Simulation summary

compound	space group	theory	remark	energy of formation [eV/atom]
ZrTiV2Si2	#99	r2SCAN-L	-	-0.67
Sr2PdCu	#160	optB88-vdW	-	-0.41
LaCuIrP2	I-4m2	GGA-PBEsol	-	-0.85
Mo3SiGe5	#5	MACE-MPA-0 (machine-learned potential)	-	-0.17
ZrPt2Se4Te2	P-3m1	GGA-PBEsol	doubtful: it includes the strain energy of another functional's geometry	-0.66
BaSrCuAg	F-43m	DFT-LDA	-	-0.05
MoCoPt2	#63	r²SCAN	-	-0.18
Zr2N2S	#164	HSE	doubtful: it includes the strain energy of another functional's geometry	-1.90
Pd5Pt3Si4	#121	GGA-PBEsol	-	-0.72
ZrTi2N3	#155	GGA-PBEsol	-	-1.79
TiHfAu	#164	DFT-LDA	-	-0.28
Mg2InHf3Ir6	#71	optPBE-vdW	-	-0.80
Mg2ZrGeN4	Pmn21	r²SCAN	-	-1.07
LiAuO2	#63	PBEsol+D3(BJ)	-	-0.74
PrRuSi	P4/nmm	PET-OMat-S (machine-learned potential)	-	-0.75
SnMgTe2	#156	DFT-LDA	-	-0.40
Al2MoVN4	#156	TM	-	-0.86
Al3As2Sb	#44	revTPSS	doubtful: it includes the strain energy of another functional's geometry	-0.31
Ti4V2C3	#157	r²SCAN	-	-0.66
SrGaP	#129	r²SCAN	-	-0.81
PbAl4Sb4S	#160	WC	-	-0.19
HfCu4Ga	#216	revTPSS	-	-0.15
GaAl3N3As	#156	rVV10	-	-0.96
HfSnO4	#65	DFT-LDA	doubtful: it includes the strain energy of another functional's geometry	-2.95